DFT results

[r2SCAN+rVV10] MnSb2O6 (manganese antimonate) [P-31m], Bi substituting for Sb, 8.33% Bi doping: net spin moment of the cell = 30 μB, largest spin moment on one atom = 4.438 μB
[HSE06] ZrPd14Sn [P4/mmm], neutral Pd vacancy (site 4 of 5), 32-atom cell: density of states within about 0.4 eV of the Fermi level = 0.570 states/eV per atom
[r2SCAN+D3(BJ)] Mg4Sc4Sn4PN11 [P1], middle pair (remark: doubtful: the reference from which the result counts may be unsound): interaction energy of the pair (negative for attraction) = -0.174 eV
[vdW-DF3-opt2] Al4CuMo [P4/mmm]: density of states within about 0.4 eV of the Fermi level = 0.508 states/eV per atom
[r2SCAN] In2Mg5Sr [Immm], neutral In-on-Mg antisite (9-fold site), supercell size: 24 atoms, reference: pure elements: formation energy = -0.27 eV
[r2SCAN] Ag5Al7 [Cmmm], Sn substituting for Al (next to 7 Ag and 5 Al), 7.14% Sn doping: density of states within about 0.4 eV of the Fermi level = 0.307 states/eV per atom
[r2SCAN+D3(BJ)-ATM] ordered MoGe0.75Si1.25 [P4mm], neutral Mo-on-Ge antisite (site 3 of 3), supercell size: 48 atoms, reference: pure elements: formation energy = 2.75 eV
[r2SCAN+SOC] Au3Cu3Zn5 [Cm] (remark: doubtful: it includes the strain energy of another functional's geometry): formation energy = -0.17 eV per atom
[PBEsol] Ta14MoW [Cmmm]: volume = 17.4 Å³ per atom
[r2SCAN] CoIn8 [P31m], neutral In vacancy (next to 2 Co and 8 In), 27-atom simulation cell: mean outward shift of the defect site's first shell of neighbours = -0.192 Å, largest shift of a host atom = 0.890 Å
[optB88-vdW] Al7As4Sb3 [Cm], neutral Sb-on-As antisite (site 1 of 4), 28-atom cell, from the pure elements (remark: doubtful: it includes the strain energy of another functional's geometry): formation energy = 0.79 eV
[r2SCAN] LaRuNiAs2 [P4/nmm]: density of states within about 0.2 eV of the Fermi level = 0.573 states/eV per atom